Computed values

Crystal  Symmetry  Method  Elastic constant C44 [GPa]  Elastic constant C55 [GPa]  Elastic constant C66 [GPa]  Elastic constant C14 [GPa]  Elastic constant C15 [GPa]  Elastic constant C16 [GPa]
nickel rhodium fluoride (NiRh2F12)  P-1, No. 2  r2SCAN+U+rVV10  19.4  19.3  20.7  -4.7  -3.3  -0.5